PW91 gives WC-type NbN (cell parameters taken from WN) a near-Fermi-level density of states (DOS, window half-width ≈ 0.2 eV) of 0.098 states/eV per atom.

DFT (PBE) predicts that Ti2W (space group Cmmm) has a near-Fermi-level density of states (DOS, window half-width ≈ 0.2 eV) of 1.587 states/eV per atom.

DFT (PBEsol) predicts that Ni3Ag3Sn2 (space group Pm) ((001)-plane biaxial strain: +3%, cell clamped out of plane) has a near-Fermi-level density of states (DOS, window half-width ≈ 0.2 eV) of 0.548 states/eV per atom, a strain energy E_s of 22.66 meV per atom and a half-trace of the in-plane stress tensor (compression negative) of 7.231 GPa.

LAK gives Sb2Al2P3As (space group Amm2) a near-Fermi-level density of states (DOS, window half-width ≈ 0.2 eV) of 0.331 states/eV per atom.

DFT (PBE) gives Fe5Ni (space group P-6m2) (cell parameters taken from Ru5Ni) a near-Fermi-level density of states (DOS, window half-width ≈ 0.2 eV) of 1.464 states/eV per atom, a near-E_F spin polarization of -77.00 % and a maximum spin magnetic moment on a single atom of 2.766 μB.

PW91 gives ScV2N2Br (space group P-6m2) (uniaxial strain ε = +4.5% along [1-100]) a near-Fermi-level density of states (DOS, window half-width ≈ 0.2 eV) of 0.842 states/eV per atom, a strain energy E_s of 18.21 meV per atom and a uniaxial stress σ (positive in tension) of 9.370 GPa.

DFT (PBEsol) predicts that WMoGeSi3 (space group Amm2) (remark: doubtful) has a near-Fermi-level density of states (DOS, window half-width ≈ 0.2 eV) of 0.104 states/eV per atom.

DFT (PBEsol) gives shandite-type Ni3Sn2S2 (space group R-3m) a near-Fermi-level density of states (DOS, window half-width ≈ 0.2 eV) of 0.507 states/eV per atom.

r2SCAN meta-GGA gives Re3B (space group Cmcm) (P = 6 GPa) a near-Fermi-level density of states (DOS, window half-width ≈ 0.2 eV) of 0.525 states/eV per atom.

optB88-vdW predicts that Pb2HfNbO6 (space group P4/mmm) (strained +6.75% in shear between [110] and [001]) has a near-Fermi-level density of states (DOS, window half-width ≈ 0.2 eV) of 0.302 states/eV per atom.

DFT (PBE) gives Sn4Ge3 (space group C2/m) (P = 6 GPa) (remark: doubtful) a near-Fermi-level density of states (DOS, window half-width ≈ 0.2 eV) of 0.458 states/eV per atom.

rVV10 gives AuSrH3 (space group Pm-3m) a near-Fermi-level density of states (DOS, window half-width ≈ 0.2 eV) of 0.142 states/eV per atom.